{"formula": "gas-phase reaction Ir(thd)(chd) + H2 → IrH(chd) + Hthd", "case": "chd: 1,3-cyclohexadiene, thd: 2,2,6,6-tetramethyl-3,5-heptanedionato", "xc": "PBE0-D3(BJ)", "transition-state imaginary wavenumber (magnitude) [cm^-1]": 557, "d(H-H) of the breaking bond in the transition state [Å]": 0.964, "r‡(Ir···O), breaking [Å]": 3.022, "RTS(O-H) for bond formation [Å]": 1.409, "RTS(Ir-H) for bond formation [Å]": 1.696}
{"formula": "gas-phase reaction SnMe3(NEtMe) → SnMe3(NHMe) + C2H4", "xc": "PBE0-D3(BJ)", "transition-state imaginary wavenumber (magnitude) [cm^-1]": 1124, "r‡(C···H), breaking [Å]": 1.674, "r‡(N···C), breaking [Å]": 1.545, "RTS(N-H) for bond formation [Å]": 1.161}